Calculated properties

| Formula | System | Functional | Remark | Transition-state energy relative to the separated reactants [eV] | Activation barrier from the adsorbed state [eV] | ETS(inhibited) − ETS(uninhibited), each at its best site [eV] |
|---|---|---|---|---|---|---|
| bare TiN(100) | reaction Ru(tmm)(CO)3 → Ru(tmm)(CO)2* + CO* (Ru(tmm)(CO)3 = tricarbonyl(trimethylenemethane)ruthenium) at a full inhibitor layer of pinacolborane (bound by HBpin → HBpin*; 2.2 per nm²), 1.78 nm² cell | optB88-vdW//r2SCAN+rVV10 | not checked against measurements; from a constrained structure, not a true saddle | 0.74 | 1.25 | 1.31 |